1. polar orthorhombic (Pca21) HfO2 with Ca on 3.12% of the cation sites and compensating vacancies on 1.56% of the O sites, (111) film at +3% biaxial strain, one quasi-random Hf31CaO63 cell, single domain, axis 1 the long one and 3 along the polarization as counted from fluorite: PBEsol (remark: not checked against measurements) second-order elastic constant C11 219 GPa, second-order elastic constant C22 352 GPa, second-order elastic constant C33 357 GPa, second-order elastic constant C23 104 GPa, second-order elastic constant C13 55 GPa, second-order elastic constant C12 82 GPa
2. polar orthorhombic (space group No. 29) Hf0.5Zr0.5O2 co-substituted with Y (6.25% of cation sites) and Gd (6.25% of cation sites) plus compensating O-site vacancies (3.12% of O sites), cell and ions relaxed to zero stress, single Hf14Zr14Y2Gd2O62 SQS cell, single-domain state, 1 along the long axis, 3 along P measured from the fluorite phase: LDA (remark: not checked against measurements) second-order elastic constant C11 349 GPa, second-order elastic constant C22 388 GPa, second-order elastic constant C33 390 GPa, second-order elastic constant C23 141 GPa, second-order elastic constant C13 132 GPa, second-order elastic constant C12 160 GPa
3. La-doped wurtzite ZnO with La on 8.33% of cation sites and charge-compensating vacancies on 4.17% of cation sites, fully relaxed, single Zn42La4O48 SQS, single domain: HSE06 (remark: not checked against measurements) second-order elastic constant C11 179 GPa, second-order elastic constant C12 99 GPa, second-order elastic constant C13 89 GPa, second-order elastic constant C33 200 GPa, second-order elastic constant C44 34 GPa
4. polar orthorhombic (Pca21) HfO2 with Sb on 18.8% of the cation sites and compensating vacancies on 4.69% of the O sites, stress-free, one quasi-random Hf26Sb6O61 cell, single domain, axis 1 the long one and 3 along the polarization as counted from fluorite: r2SCAN+rVV10 (remark: not checked against measurements) second-order elastic constant C11 280 GPa, second-order elastic constant C22 301 GPa, second-order elastic constant C33 313 GPa, second-order elastic constant C23 105 GPa, second-order elastic constant C13 77 GPa, second-order elastic constant C12 103 GPa
5. Ge-doped wurtzite Zn0.67Mg0.33O with Ge on 2.08% of cation sites and charge-compensating vacancies on 2.08% of cation sites, fully relaxed, single Zn30Mg16GeO48 SQS, single domain: PBEsol (remark: not checked against measurements) second-order elastic constant C11 186 GPa, second-order elastic constant C12 108 GPa, second-order elastic constant C13 93 GPa, second-order elastic constant C33 166 GPa, second-order elastic constant C44 39 GPa
6. polar orthorhombic Hf0.5Zr0.5O2 with Sn substituting for 6.25% of the cations, (111) film, 0% biaxial strain, Hf15Zr15Sn2O64 SQS cell, single domain, axis 1 = long axis, axis 3 ∥ P (fluorite reference): r2SCAN+rVV10 (remark: not checked against measurements) second-order elastic constant C11 357 GPa, second-order elastic constant C22 397 GPa, second-order elastic constant C33 382 GPa, second-order elastic constant C23 125 GPa, second-order elastic constant C13 96 GPa, second-order elastic constant C12 138 GPa
7. polar orthorhombic (Pca21) ZrO2 with 12.5% Ce on the cation sites, the dopants clustered on neighbouring sites, at zero stress, Zr28Ce4O64 supercell without domain walls, tensor axes: 1 long axis, 3 along P (P = 0 in fluorite): r2SCAN (remark: not checked against measurements) second-order elastic constant C11 323 GPa, second-order elastic constant C22 377 GPa, second-order elastic constant C33 373 GPa, second-order elastic constant C23 131 GPa, second-order elastic constant C13 106 GPa, second-order elastic constant C12 130 GPa
8. polar orthorhombic (Pca21) HfO2 with uncompensated vacancies on 1.56% of the O sites, (111) film at +2% biaxial strain, Hf32O63 cell, single domain, axis 1 the long one and 3 along the polarization as counted from fluorite: r2SCAN (remark: not checked against measurements) second-order elastic constant C11 295 GPa, second-order elastic constant C22 386 GPa, second-order elastic constant C33 380 GPa, second-order elastic constant C23 113 GPa, second-order elastic constant C13 72 GPa, second-order elastic constant C12 103 GPa
9. wurtzite GaN with Sr on 4.17% of the cation sites and Ti on 4.17% of the cation sites, stress-free, one quasi-random Ga44Sr2Ti2N48 cell, single domain: LDA (remark: not checked against measurements) second-order elastic constant C11 328 GPa, second-order elastic constant C12 137 GPa, second-order elastic constant C13 108 GPa, second-order elastic constant C33 353 GPa, second-order elastic constant C44 85 GPa
10. wurtzite GaN with In on 8.33% of the cation sites, (0001) film at -3% biaxial strain, one quasi-random Ga44In4N48 cell, single domain: r2SCAN+rVV10 (remark: not checked against measurements) second-order elastic constant C11 395 GPa, second-order elastic constant C12 179 GPa, second-order elastic constant C13 114 GPa, second-order elastic constant C33 449 GPa, second-order elastic constant C44 84 GPa
11. polar Pca2₁ phase of Hf0.5Zr0.5O2 with 18.8 cat.% Tm and compensating vacancies on 4.69% of O sites, cell and ions relaxed to zero stress, single Hf13Zr13Tm6O61 SQS cell, single-domain state, 1 along the long axis, 3 along P measured from the fluorite phase: r2SCAN+rVV10 (remark: not checked against measurements; the polar phase is strongly distorted) second-order elastic constant C11 357 GPa, second-order elastic constant C22 388 GPa, second-order elastic constant C33 389 GPa, second-order elastic constant C23 136 GPa, second-order elastic constant C13 120 GPa, second-order elastic constant C12 140 GPa
12. wurtzite GaN co-doped with Ca (16.7% of cation sites) and Sn (16.7% of cation sites), fully relaxed, single Ga32Ca8Sn8N48 SQS, single domain: r2SCAN+rVV10 (remark: not checked against measurements) second-order elastic constant C11 256 GPa, second-order elastic constant C12 117 GPa, second-order elastic constant C13 100 GPa, second-order elastic constant C33 255 GPa, second-order elastic constant C44 67 GPa
13. polar orthorhombic (Pca21) ZrO2 with Ni on 3.12% of the cation sites and compensating vacancies on 1.56% of the O sites, stress-free, one quasi-random Zr31NiO63 cell, single domain, axis 1 the long one and 3 along the polarization as counted from fluorite: r2SCAN+rVV10 (remark: not checked against measurements) second-order elastic constant C11 354 GPa, second-order elastic constant C22 372 GPa, second-order elastic constant C33 370 GPa, second-order elastic constant C23 125 GPa, second-order elastic constant C13 109 GPa, second-order elastic constant C12 139 GPa
14. polar orthorhombic Hf0.5Zr0.5O2 with Ce substituting for 6.25% of the cations, (111) film, -1% biaxial strain, Hf15Zr15Ce2O64 SQS cell, single domain, axis 1 = long axis, axis 3 ∥ P (fluorite reference): LDA (remark: not checked against measurements) second-order elastic constant C11 421 GPa, second-order elastic constant C22 408 GPa, second-order elastic constant C33 385 GPa, second-order elastic constant C23 145 GPa, second-order elastic constant C13 144 GPa, second-order elastic constant C12 181 GPa
15. wurtzite AlN co-doped with Ca (8.33% of cation sites) and Ti (8.33% of cation sites), (0001) growth plane, +3% biaxial strain, one quasi-random Al40Ca4Ti4N48 simulation cell, free of domain walls: LDA (remark: not checked against measurements) second-order elastic constant C11 295 GPa, second-order elastic constant C12 116 GPa, second-order elastic constant C13 120 GPa, second-order elastic constant C33 198 GPa, second-order elastic constant C44 113 GPa
16. wurtzite GaN doped with 8.33% Lu on the cation sites, fully relaxed, single Ga44Lu4N48 SQS, single domain: r2SCAN (remark: not checked against measurements) second-order elastic constant C11 327 GPa, second-order elastic constant C12 132 GPa, second-order elastic constant C13 106 GPa, second-order elastic constant C33 339 GPa, second-order elastic constant C44 89 GPa
17. wurtzite AlN doped with 16.7% Sc on the cation sites, (0001) growth plane, +3% biaxial strain, one quasi-random Al40Sc8N48 simulation cell, free of domain walls: PBEsol (remark: not checked against measurements) second-order elastic constant C11 296 GPa, second-order elastic constant C12 116 GPa, second-order elastic constant C13 120 GPa, second-order elastic constant C33 177 GPa, second-order elastic constant C44 118 GPa
18. wurtzite AlN doped with 25% Er on the cation sites, fully relaxed, single Al36Er12N48 SQS, single domain: r2SCAN+rVV10 (remark: not checked against measurements) second-order elastic constant C11 295 GPa, second-order elastic constant C12 137 GPa, second-order elastic constant C13 122 GPa, second-order elastic constant C33 265 GPa, second-order elastic constant C44 90 GPa
19. polar Pca2₁ phase of ZrO2 with 3.12 cat.% Ca and 6.25 cat.% Nb, cell and ions relaxed to zero stress, single Zr29Nb2CaO64 SQS cell, single-domain state, 1 along the long axis, 3 along P measured from the fluorite phase: LDA (remark: not checked against measurements) second-order elastic constant C11 391 GPa, second-order elastic constant C22 383 GPa, second-order elastic constant C33 362 GPa, second-order elastic constant C23 130 GPa, second-order elastic constant C13 125 GPa, second-order elastic constant C12 161 GPa
20. polar orthorhombic (Pca21) ZrO2 with In on 12.5% of the cation sites and compensating vacancies on 3.12% of the O sites, stress-free, one quasi-random Zr28In4O62 cell, single domain, axis 1 the long one and 3 along the polarization as counted from fluorite: HSE06 (remark: not checked against measurements) second-order elastic constant C11 304 GPa, second-order elastic constant C22 371 GPa, second-order elastic constant C33 366 GPa, second-order elastic constant C23 127 GPa, second-order elastic constant C13 90 GPa, second-order elastic constant C12 123 GPa
21. polar orthorhombic (Pca21) HfO2 with Si on 6.25% of the cation sites, with the dopants filling adjacent cation planes in turn, normal to the polar phase's b axis, stress-free, Hf30Si2O64 cell, single domain, axis 1 the long one and 3 along the polarization as counted from fluorite: LDA (remark: not checked against measurements; linear only in small strains) second-order elastic constant C11 358 GPa, second-order elastic constant C22 410 GPa, second-order elastic constant C33 405 GPa, second-order elastic constant C23 147 GPa, second-order elastic constant C13 120 GPa, second-order elastic constant C12 158 GPa
22. Al-doped wurtzite Zn0.67Mg0.33O with Al on 4.17% of cation sites and charge-compensating vacancies on 2.08% of cation sites, fully relaxed, single Zn29Mg16Al2O48 SQS, single domain: r2SCAN+rVV10 (remark: not checked against measurements) second-order elastic constant C11 201 GPa, second-order elastic constant C12 117 GPa, second-order elastic constant C13 103 GPa, second-order elastic constant C33 182 GPa, second-order elastic constant C44 42 GPa
23. wurtzite AlN co-doped with Ca (33.3% of cation sites) and V (16.7% of cation sites), fully relaxed, single Al24Ca16V8N48 SQS, single domain: PBEsol (remark: not checked against measurements) second-order elastic constant C11 162 GPa, second-order elastic constant C12 70 GPa, second-order elastic constant C13 85 GPa, second-order elastic constant C33 175 GPa, second-order elastic constant C44 37 GPa
24. polar Pca2₁ phase of HfO2 with 6.25 cat.% Sr and compensating vacancies on 3.12% of O sites, (111) film, 0% biaxial strain, Hf30Sr2O62 SQS cell, single domain, axis 1 = long axis, axis 3 ∥ P (fluorite reference): PBEsol (remark: not checked against measurements) second-order elastic constant C11 349 GPa, second-order elastic constant C22 345 GPa, second-order elastic constant C33 351 GPa, second-order elastic constant C23 117 GPa, second-order elastic constant C13 112 GPa, second-order elastic constant C12 136 GPa